Relaxed structures from a DFT study of these cases:
- an N vacancy with added 2 H near the interface of Si3N4 on Si(001)
- an N vacancy near the interface of Si3N4 on Si(001)

They can include metastable forms and reference structures, such as a clean host or a free molecule. Learned potentials proposed many of the starting structures, and made any amorphous part.

A periodic cell (H20N71Si163, net moment 1 μB), relaxed in HSE06:
254
Lattice="11.5491 0 0 0 11.5491 0 0.5542 0.4135 28.1478" pbc="T T T"
N 6.876 3.523 0.039
Si 6.557 8.925 0.035
N 11.422 5.005 0.139
N 6.544 10.609 0.127
H 0.129 5.966 0.318
N 4.049 3.921 0.471
N 4.148 0.209 0.563
Si 9.71 0.439 0.803
Si 9.922 4.553 0.989
Si 9.715 8.468 0.962
Si 2.495 3.44 1.146
Si 5.65 3.788 1.217
Si 2.538 11.511 1.221
Si 2.818 7.709 1.347
Si 5.632 11.395 1.405
Si 5.21 7.818 1.557
Si 9.959 2.358 2.215
Si 2.131 5.642 2.349
Si 9.772 6.389 2.377
Si 5.888 5.795 2.513
Si 9.634 10.196 2.485
Si 5.987 1.899 2.573
Si 2.164 9.632 2.574
Si 2.265 1.788 2.704
Si 5.71 9.667 2.931
Si 8.031 2.148 3.723
Si 0.188 6.045 3.701
Si 0.196 2.139 3.784
Si 7.875 6.045 3.774
Si 0.101 9.873 3.768
Si 3.968 5.762 3.89
Si 7.822 9.843 3.951
Si 4.144 1.919 4.055
Si 3.835 9.73 4.221
Si 0.179 4.1 5.108
Si 7.927 4.07 5.113
Si 0.168 7.917 5.141
Si 0.162 0.216 5.192
Si 7.891 0.262 5.226
Si 7.85 7.882 5.241
Si 4.044 3.917 5.301
Si 3.946 7.693 5.315
Si 4.003 0.115 5.497
Si 9.824 4.051 6.514
Si 9.808 7.853 6.55
Si 9.807 0.172 6.6
Si 2.059 4.024 6.561
Si 6.018 4.025 6.558
Si 2.02 7.84 6.613
Si 5.926 7.835 6.596
Si 2.008 0.197 6.687
Si 6.011 0.179 6.685
Si 9.808 2.144 7.913
Si 9.809 5.943 7.932
Si 9.803 9.761 7.949
Si 2.034 2.149 7.985
Si 5.975 2.142 7.978
Si 2.051 5.926 7.957
Si 5.964 5.927 7.955
Si 5.969 9.75 7.974
Si 2.064 9.762 7.973
Si 7.907 2.147 9.313
Si 11.681 2.147 9.346
Si 4.005 2.151 9.291
Si 7.883 5.946 9.308
Si 11.707 5.928 9.333
Si 4.006 5.953 9.283
Si 7.881 9.734 9.338
Si 11.712 9.74 9.349
Si 4.015 9.77 9.303
Si 4.013 0.182 10.59
Si 7.887 0.18 10.597
Si 11.71 0.171 10.621
Si 3.997 4.067 10.677
Si 7.878 4.063 10.709
Si 11.711 4.057 10.738
Si 4.011 7.843 10.697
Si 7.868 7.815 10.739
Si 11.722 7.812 10.743
Si 2.098 0.203 11.95
Si 5.946 0.22 11.916
Si 5.914 4.082 12.039
Si 9.793 11.67 11.961
Si 2.107 4.077 12.089
Si 9.793 4.071 12.086
Si 2.115 7.827 12.117
Si 5.914 7.826 12.1
Si 9.793 7.781 12.106
Si 2.139 2.101 13.345
Si 5.88 2.122 13.307
Si 9.801 2.058 13.259
Si 9.793 9.759 13.349
Si 2.07 9.855 13.321
Si 5.977 9.871 13.274
Si 2.136 5.926 13.595
Si 5.88 5.908 13.556
Si 9.798 5.915 13.59
Si 7.852 2.015 14.524
Si 11.72 2.029 14.586
Si 4.042 10.021 14.562
Si 7.863 9.738 14.677
Si 11.706 9.787 14.706
Si 4.02 2.192 14.779
Si 7.809 5.842 14.918
Si 11.758 5.924 14.981
Si 4.021 5.913 15.106
Si 7.86 11.719 15.926
Si 4.125 8.211 15.953
Si 11.644 11.736 16.014
Si 4.013 0.282 16.115
Si 7.854 3.734 16.072
Si 11.703 3.791 16.096
Si 7.778 7.866 16.144
Si 11.84 7.984 16.229
Si 3.981 3.797 16.565
H 9.623 9.817 17.111
Si 9.696 0.687 17.288
Si 9.781 3.151 17.282
Si 9.75 8.327 17.294
Si 1.994 0.255 17.392
Si 2.362 8.684 17.366
Si 6.029 11.693 17.373
Si 5.905 8.524 17.451
Si 6.155 3.202 17.635
Si 1.791 3.308 17.733
N 6.081 10.124 18.159
N 2.127 10.25 18.221
N 6.273 1.539 18.442
N 1.624 1.647 18.492
N 2.763 7.456 18.538
N 5.644 7.373 18.726
H 6.357 6.652 18.779
N 9.777 3.984 18.871
N 6.62 4.329 18.927
N 1.305 4.524 18.934
H 11.583 7.266 18.87
H 6.813 10.09 18.875
N 3.989 5.107 19.4
Si 4.167 6.838 19.394
N 11.17 9.895 19.414
Si 9.972 11.166 19.405
Si 1.35 7.389 19.527
Si 9.855 8.725 19.602
Si 8.193 4.064 19.664
Si 11.303 4.241 19.755
Si 1.284 10.165 19.753
Si 0.817 1.381 20.082
N 8.8 10.088 20.119
Si 6.38 1.675 20.201
Si 5.324 4.282 20.161
Si 2.441 4.941 20.232
N 10.722 0.842 20.275
H 10.11 1.6 20.559
N 7.767 2.636 20.616
N 1.667 8.769 20.557
N 5.04 2.673 20.652
N 0.484 2.941 20.683
N 1.701 6.366 20.792
N 1.685 11.538 20.78
H 4.049 9.8 20.92
N 9.322 7.772 20.972
H 6.196 8.661 21.017
N 8.364 5.056 21.076
N 10.914 5.083 21.243
N 4.142 7.171 21.165
N 5.999 0.567 21.514
Si 2.567 7.714 21.535
N 5.753 5.075 21.636
H 6.532 5.716 21.572
Si 8.397 9.227 21.59
Si 9.572 6.159 21.666
N 6.68 9.226 21.711
N 3.064 4.475 21.786
N 4.051 10.177 21.861
Si 8.272 3.593 21.986
H 2.332 1.954 22.122
Si 11.197 3.532 22.051
Si 4.928 1.844 22.194
Si 4.283 5.719 22.198
Si 2.708 11.227 22.195
Si 5.727 10.553 22.265
N 9.751 2.761 22.354
H 3.578 0.927 22.467
H 11.613 8.729 22.497
Si 2.407 3.255 22.789
H 11.022 11.584 22.788
N 11.316 7.944 23.063
N 2.415 8.03 23.133
N 8.996 9.542 23.226
N 0.731 3.28 23.284
N 9.266 6.424 23.402
N 7.988 3.811 23.699
Si 9.821 8.078 23.825
N 2.106 10.757 23.8
N 10.905 11.533 23.798
N 8.229 0.927 23.865
N 5.478 2.017 23.855
Si 9.093 2.41 23.892
N 4.227 5.926 23.913
Si 1.102 7.399 23.956
N 6.051 10.794 23.991
N 1.37 5.771 24.145
Si 9.248 11.075 24.182
N 3.075 3.495 24.34
H 4.455 7.89 24.253
Si 2.68 9.183 24.352
Si 6.602 0.84 24.458
H 0.61 5.234 24.541
Si 8.386 5.328 24.473
N 4.311 8.777 24.724
Si 0.817 11.528 24.747
Si 11.956 2.764 24.848
Si 2.843 5.175 24.759
N 7.034 6.289 24.893
Si 5.49 5.625 25.023
N 10.253 2.509 25.073
Si 4.463 2.777 25.056
N 1.406 8.401 25.347
Si 5.562 9.749 25.286
N 1.301 1.487 25.486
N 10.098 8.389 25.549
N 5.216 4.124 25.786
N 8.815 10.821 25.856
N 11.919 4.054 25.969
N 9.107 4.895 26.004
N 11.903 10.708 26.125
N 6.579 0.968 26.197
N 3.924 1.708 26.297
Si 10.271 3.708 26.263
N 6.984 8.824 26.286
Si 11.66 9.033 26.253
Si 6.764 7.058 26.45
Si 8.82 9.21 26.353
N 2.815 5.303 26.498
N 4.745 10.556 26.516
N 5.192 6.493 26.575
Si 2.306 1.706 26.919
Si 5.033 0.609 26.993
H 4.041 10.01 26.99
Si 8 11.907 27.042
Si 4.441 5.038 27.077
Si 1.416 4.553 27.187
H 10.14 3.223 27.636
Si 8.587 5.082 27.679
N 7.781 6.575 27.701
Si 11.991 11.072 27.806
N 9.022 1.294 27.921
N 2.076 3.158 27.943
N 11.591 9.257 28.014
N 2.028 11.877 27.978
H 7.766 2.969 28.129
H 8.38 7.307 28.071
H 2.993 8.304 28.065
N 8.84 8.984 28.061

A periodic cell (H20N71Si163, charge -1), relaxed in HSE06:
254
Lattice="11.5491 0 0 0 11.5491 0 0.5542 0.4135 28.1478" pbc="T T T"
N 6.855 3.535 0.024
Si 6.545 8.949 0.018
N 11.401 5.019 0.122
N 6.526 10.637 0.103
H 0.067 5.999 0.253
N 4.032 3.918 0.449
N 4.134 0.261 0.549
Si 9.681 0.453 0.783
Si 9.907 4.557 0.974
Si 9.699 8.475 0.964
Si 2.475 3.46 1.132
Si 5.63 3.798 1.201
Si 2.531 11.533 1.216
Si 2.813 7.722 1.335
Si 5.619 11.419 1.383
Si 5.206 7.834 1.543
Si 9.949 2.362 2.204
Si 2.121 5.655 2.334
Si 9.759 6.389 2.371
Si 5.876 5.805 2.498
Si 9.619 10.209 2.48
Si 5.98 1.913 2.562
Si 2.163 9.646 2.564
Si 2.256 1.807 2.696
Si 5.701 9.687 2.912
Si 8.024 2.153 3.715
Si 0.18 6.048 3.69
Si 0.188 2.143 3.777
Si 7.865 6.043 3.764
Si 0.096 9.881 3.755
Si 3.959 5.767 3.876
Si 7.811 9.847 3.942
Si 4.138 1.925 4.045
Si 3.833 9.736 4.212
Si 0.178 4.102 5.102
Si 7.923 4.07 5.108
Si 0.17 7.92 5.128
Si 0.163 0.218 5.185
Si 7.889 0.264 5.218
Si 7.845 7.881 5.229
Si 4.043 3.922 5.291
Si 3.946 7.695 5.302
Si 4.002 0.12 5.487
Si 9.825 4.048 6.508
Si 9.809 7.849 6.535
Si 9.808 0.169 6.591
Si 2.061 4.023 6.556
Si 6.016 4.021 6.552
Si 2.023 7.84 6.604
Si 5.925 7.829 6.586
Si 2.011 0.197 6.683
Si 6.011 0.177 6.677
Si 9.815 2.139 7.909
Si 5.968 5.923 7.948
Si 9.815 5.94 7.923
Si 9.811 9.754 7.937
Si 2.043 2.146 7.983
Si 5.979 2.137 7.973
Si 2.059 5.925 7.952
Si 5.973 9.742 7.962
Si 2.074 9.759 7.967
Si 4.015 2.142 9.293
Si 7.912 2.133 9.308
Si 11.69 2.139 9.343
Si 4.015 5.947 9.283
Si 7.889 5.934 9.298
Si 11.715 5.923 9.326
Si 7.889 9.714 9.32
Si 11.721 9.731 9.341
Si 4.028 9.763 9.3
Si 4.032 0.171 10.594
Si 7.898 0.154 10.579
Si 11.724 0.159 10.616
Si 4.014 4.059 10.678
Si 7.889 4.053 10.7
Si 11.725 4.052 10.732
Si 4.03 7.837 10.698
Si 7.881 7.8 10.729
Si 11.735 7.806 10.739
Si 2.114 0.182 11.948
Si 5.973 0.194 11.917
Si 9.799 11.645 11.945
Si 5.934 4.069 12.042
Si 2.123 4.062 12.087
Si 9.805 4.06 12.075
Si 2.13 7.816 12.113
Si 5.938 7.812 12.102
Si 9.805 7.764 12.1
Si 9.806 2.037 13.229
Si 2.155 2.08 13.338
Si 5.926 2.099 13.299
Si 9.802 9.74 13.343
Si 2.079 9.836 13.329
Si 5.998 9.85 13.29
Si 2.166 5.915 13.588
Si 5.914 5.897 13.565
Si 9.823 5.898 13.587
Si 7.891 2.038 14.541
Si 11.715 1.984 14.549
Si 4.057 9.972 14.574
Si 4.063 2.135 14.744
Si 11.706 9.745 14.708
Si 7.89 9.752 14.697
Si 7.847 5.848 14.935
Si 11.791 5.882 14.97
Si 4.052 5.886 15.104
Si 7.899 11.748 15.942
Si 4.134 8.179 15.994
Si 11.631 11.705 16
Si 4.019 0.239 16.109
Si 11.768 3.732 16.052
Si 7.953 3.753 16.109
Si 7.822 7.88 16.164
Si 11.857 7.931 16.231
Si 4.058 3.733 16.502
H 9.704 9.812 17.118
Si 9.724 0.727 17.328
Si 9.794 8.323 17.338
Si 9.894 3.235 17.369
Si 2.343 8.622 17.404
Si 1.981 11.703 17.372
Si 6.045 11.724 17.36
Si 5.945 8.552 17.459
Si 1.898 3.106 17.595
Si 6.215 3.247 17.635
N 6.122 10.159 18.139
N 2.073 10.182 18.221
N 1.659 1.532 18.437
N 6.275 1.576 18.429
N 2.802 7.522 18.645
N 1.522 4.258 18.745
H 6.388 6.692 18.792
N 5.716 7.455 18.785
N 9.906 4.144 18.907
N 6.674 4.369 18.937
H 11.775 7.789 18.917
H 6.85 10.129 18.861
N 4.099 5.201 19.382
Si 4.214 6.933 19.414
N 11.162 9.957 19.549
Si 9.975 11.211 19.462
Si 8.287 4.13 19.645
Si 1.428 7.454 19.714
Si 9.879 8.756 19.653
Si 11.6 4.56 19.847
Si 1.296 10.18 19.802
Si 0.838 1.447 20.047
Si 2.508 4.9 20.015
N 8.782 10.117 20.144
N 10.723 0.972 20.215
Si 6.439 1.705 20.173
Si 5.402 4.379 20.203
H 10.105 1.767 20.316
N 1.187 5.955 20.297
N 7.841 2.646 20.557
N 5.127 2.748 20.707
N 0.588 3.042 20.684
N 1.745 8.826 20.706
N 1.661 11.58 20.77
H 6.219 8.737 20.875
N 9.302 7.788 21.001
N 8.316 5.076 21.097
N 4.013 7.292 21.131
N 6.017 0.529 21.443
N 10.811 5.049 21.424
Si 8.351 9.242 21.597
N 2.99 4.683 21.71
N 5.684 5.243 21.66
H 6.51 5.821 21.686
Si 9.536 6.161 21.717
Si 3.131 8.637 21.701
N 6.618 9.21 21.685
N 3.902 10.173 21.949
Si 11.169 3.491 22.028
Si 8.323 3.581 21.957
H 3.762 0.879 22.133
Si 4.951 1.77 22.102
H 3.072 2.344 22.066
Si 4.175 5.879 22.172
Si 5.62 10.524 22.216
Si 2.539 11.371 22.331
N 9.75 2.675 22.351
H 11.587 8.717 22.365
Si 2.381 3.452 22.732
H 2.028 1.152 22.807
H 11.006 11.648 22.821
N 11.323 8.019 23.047
N 0.751 3.212 23.238
N 2.5 8.137 23.165
N 8.953 9.561 23.233
N 9.24 6.476 23.436
N 8.01 3.827 23.672
N 5.355 1.993 23.78
Si 9.823 8.114 23.815
N 10.878 11.547 23.826
N 8.185 0.944 23.868
Si 9.085 2.409 23.888
N 4.195 6.01 23.913
Si 1.144 7.461 23.854
N 2.099 10.734 23.95
N 6.015 10.789 23.959
N 1.378 5.821 24.061
Si 9.213 11.091 24.174
N 3.05 3.592 24.296
Si 6.543 0.845 24.413
H 0.586 5.302 24.412
H 4.415 7.864 24.422
Si 8.377 5.346 24.467
Si 2.669 9.19 24.494
Si 11.968 2.78 24.825
Si 2.82 5.252 24.754
Si 0.791 11.537 24.787
N 7.018 6.294 24.89
N 4.299 8.768 24.869
Si 4.397 2.811 25.005
Si 5.468 5.646 24.994
N 10.258 2.536 25.056
Si 5.557 9.78 25.297
N 1.375 8.349 25.37
N 1.26 1.504 25.526
N 10.082 8.41 25.548
N 5.195 4.133 25.741
N 8.782 10.841 25.85
N 11.925 4.102 25.915
N 9.095 4.902 26.003
N 6.547 1.015 26.157
Si 10.285 3.738 26.238
N 11.863 10.701 26.152
N 3.884 1.756 26.278
N 6.974 8.839 26.291
Si 11.643 9.018 26.26
Si 8.808 9.231 26.347
Si 6.752 7.066 26.441
N 2.801 5.334 26.494
N 4.75 10.614 26.52
N 5.187 6.49 26.575
Si 2.273 1.728 26.926
Si 5.008 0.672 26.972
H 4.057 10.061 27.003
Si 7.97 11.94 27.01
Si 4.432 5.038 27.052
Si 1.399 4.578 27.162
H 10.206 3.257 27.621
Si 8.57 5.092 27.669
N 7.772 6.589 27.695
Si 11.971 11.068 27.819
N 8.997 1.322 27.899
N 2.043 3.185 27.94
N 11.587 9.245 28.033
N 2.008 11.894 27.988
H 7.752 2.983 28.114
H 8.376 7.322 28.056
H 2.987 8.318 28.054
N 8.829 9.005 28.059

A periodic cell (H20N71Si163, charge -1), relaxed in HSE06:
254
Lattice="11.5491 0 0 0 11.5491 0 0.5542 0.4135 28.1478" pbc="T T T"
N 6.862 3.538 0.034
Si 6.547 8.938 0.022
N 6.537 10.622 0.124
N 11.413 5.04 0.166
H 0.1 6.011 0.321
N 4.033 3.941 0.446
N 4.138 0.258 0.554
Si 9.696 0.461 0.797
Si 9.898 4.589 0.983
Si 9.705 8.488 0.952
Si 2.483 3.466 1.133
Si 5.629 3.804 1.199
Si 2.53 11.541 1.21
Si 2.815 7.723 1.341
Si 5.621 11.414 1.391
Si 5.206 7.833 1.55
Si 9.948 2.381 2.205
Si 2.126 5.656 2.342
Si 9.763 6.412 2.382
Si 5.879 5.806 2.504
Si 9.628 10.212 2.481
Si 5.979 1.915 2.561
Si 2.164 9.651 2.56
Si 2.26 1.812 2.696
Si 5.702 9.685 2.92
Si 8.025 2.157 3.713
Si 0.184 6.051 3.697
Si 0.189 2.149 3.775
Si 7.867 6.05 3.77
Si 0.101 9.879 3.758
Si 3.963 5.767 3.883
Si 7.816 9.848 3.942
Si 4.14 1.924 4.047
Si 3.831 9.736 4.214
Si 0.182 4.103 5.106
Si 7.927 4.072 5.109
Si 0.175 7.92 5.134
Si 0.165 0.221 5.183
Si 7.892 0.266 5.217
Si 7.848 7.885 5.234
Si 4.047 3.92 5.295
Si 3.947 7.696 5.306
Si 4.005 0.119 5.489
Si 9.828 4.045 6.51
Si 9.813 7.847 6.538
Si 9.811 0.167 6.59
Si 2.066 4.02 6.559
Si 6.021 4.019 6.554
Si 2.027 7.837 6.609
Si 5.927 7.829 6.589
Si 2.014 0.195 6.683
Si 6.015 0.175 6.678
Si 9.818 2.135 7.91
Si 5.972 5.921 7.949
Si 9.819 5.937 7.925
Si 9.815 9.752 7.937
Si 2.047 2.142 7.985
Si 5.984 2.134 7.974
Si 2.065 5.921 7.955
Si 5.977 9.741 7.964
Si 2.078 9.757 7.968
Si 4.02 2.137 9.294
Si 7.917 2.127 9.31
Si 11.694 2.132 9.345
Si 4.021 5.941 9.285
Si 7.894 5.929 9.3
Si 11.72 5.916 9.327
Si 7.893 9.709 9.321
Si 11.726 9.725 9.34
Si 4.032 9.758 9.302
Si 4.037 0.164 10.595
Si 7.902 11.696 10.58
Si 11.729 11.699 10.616
Si 7.894 4.046 10.703
Si 11.731 4.044 10.732
Si 4.02 4.052 10.68
Si 4.035 7.831 10.699
Si 7.886 7.794 10.732
Si 11.742 7.798 10.738
Si 5.978 0.184 11.918
Si 9.803 11.631 11.943
Si 2.119 11.722 11.948
Si 5.94 4.06 12.045
Si 2.129 4.054 12.087
Si 9.811 4.051 12.076
Si 2.135 7.807 12.113
Si 5.943 7.804 12.105
Si 9.813 7.753 12.099
Si 9.816 2.023 13.223
Si 2.163 2.07 13.336
Si 5.933 2.088 13.301
Si 9.808 9.726 13.344
Si 2.085 9.826 13.329
Si 6.003 9.841 13.294
Si 2.172 5.905 13.588
Si 5.918 5.887 13.568
Si 9.83 5.889 13.588
Si 7.904 2.019 14.534
Si 11.723 1.97 14.544
Si 4.06 9.96 14.577
Si 4.068 2.123 14.744
Si 7.896 9.731 14.698
Si 11.713 9.737 14.709
Si 7.854 5.836 14.934
Si 11.799 5.873 14.972
Si 4.055 5.871 15.109
Si 7.92 11.728 15.936
Si 11.773 3.718 16.045
Si 4.13 8.165 15.997
Si 11.646 11.695 16.003
Si 7.965 3.736 16.095
Si 4.027 11.776 16.111
Si 7.816 7.861 16.174
Si 11.858 7.925 16.233
Si 4.061 3.712 16.508
H 9.706 9.808 17.106
Si 9.741 0.722 17.328
Si 9.793 8.32 17.333
Si 6.064 11.699 17.344
Si 9.903 3.226 17.364
Si 2.341 8.611 17.41
Si 1.993 11.692 17.386
Si 5.933 8.527 17.47
Si 1.89 3.081 17.595
Si 6.232 3.224 17.616
N 6.133 10.139 18.136
N 2.094 10.174 18.239
N 6.309 1.548 18.402
N 1.657 1.513 18.46
N 2.783 7.485 18.633
N 1.494 4.221 18.746
H 6.387 6.701 18.843
N 5.684 7.434 18.8
H 6.873 10.112 18.845
N 9.915 4.138 18.9
N 6.698 4.369 18.898
H 11.742 7.736 18.951
N 4.082 5.145 19.367
Si 4.183 6.874 19.404
N 11.182 9.95 19.544
Si 9.997 11.208 19.461
Si 8.294 4.118 19.63
Si 9.893 8.752 19.642
Si 1.421 7.412 19.716
Si 11.586 4.547 19.847
Si 1.31 10.163 19.814
Si 2.496 4.822 20.024
Si 0.844 1.45 20.074
Si 6.447 1.687 20.147
N 8.802 10.12 20.134
Si 5.422 4.357 20.155
N 10.744 0.939 20.261
N 1.207 5.915 20.313
H 10.122 1.719 20.434
N 7.858 2.626 20.538
N 5.179 2.739 20.63
N 0.561 3.038 20.716
N 1.76 8.797 20.692
N 1.694 11.576 20.805
H 6.251 8.782 20.851
N 9.304 7.792 20.99
N 8.296 5.071 21.078
N 3.953 7.172 21.13
N 10.787 5.067 21.41
N 5.946 0.553 21.46
Si 8.379 9.25 21.592
N 2.955 4.507 21.701
N 5.663 5.176 21.652
H 6.444 5.812 21.705
Si 9.506 6.166 21.704
Si 3.144 8.558 21.68
N 6.651 9.229 21.674
Si 8.302 3.579 21.946
N 3.969 10.076 21.881
Si 11.129 3.521 22.043
Si 5.014 1.899 22.143
Si 4.126 5.745 22.165
Si 5.653 10.529 22.223
Si 2.71 11.269 22.216
H 3.719 2.512 22.345
N 9.728 2.673 22.349
H 3.624 0.851 22.439
H 2.104 1.827 22.374
H 11.586 8.698 22.351
Si 2.303 3.274 22.749
H 10.997 11.645 22.797
N 11.328 8.011 23.045
N 2.486 8.191 23.157
N 8.972 9.569 23.228
N 0.649 3.384 23.316
N 9.212 6.49 23.42
N 7.996 3.839 23.661
N 5.45 2.01 23.83
H 0.675 5.204 23.763
Si 9.828 8.113 23.809
N 2.106 10.854 23.846
N 10.879 11.572 23.805
N 8.195 0.939 23.871
Si 9.066 2.42 23.893
N 4.156 5.962 23.891
Si 1.153 7.489 23.872
N 6.025 10.791 23.965
N 1.36 5.861 24.102
Si 9.224 11.097 24.176
N 3.01 3.534 24.304
Si 6.571 0.839 24.446
H 4.379 7.902 24.386
Si 2.666 9.277 24.443
Si 8.351 5.362 24.455
Si 2.778 5.202 24.745
N 4.287 8.809 24.831
Si 0.786 11.587 24.757
Si 11.912 2.829 24.869
N 6.983 6.304 24.871
Si 4.406 2.805 25.004
Si 5.432 5.653 24.98
N 10.211 2.542 25.088
N 1.395 8.43 25.345
Si 5.561 9.783 25.299
N 1.25 1.543 25.508
N 10.093 8.419 25.539
N 5.17 4.146 25.742
N 8.797 10.839 25.856
N 11.87 4.098 25.998
N 9.059 4.935 25.994
N 11.887 10.737 26.125
N 6.562 0.992 26.187
Si 11.646 9.057 26.241
N 3.891 1.746 26.274
Si 10.227 3.756 26.26
N 6.97 8.841 26.285
Si 8.811 9.226 26.343
Si 6.725 7.07 26.426
N 2.778 5.334 26.486
N 4.75 10.607 26.527
N 5.152 6.511 26.553
Si 2.277 1.75 26.915
Si 5.011 0.665 26.979
Si 4.409 5.054 27.045
H 4.044 10.057 26.992
Si 7.982 11.926 27.033
Si 1.382 4.595 27.184
H 10.05 3.268 27.629
Si 8.556 5.111 27.667
N 7.73 6.593 27.694
Si 11.978 11.097 27.801
N 9 1.308 27.924
N 2.055 3.198 27.945
H 8.339 7.326 28.047
N 11.581 9.281 28.009
N 2.013 11.912 27.976
H 7.76 2.986 28.125
H 2.987 8.312 28.059
N 8.83 8.99 28.053
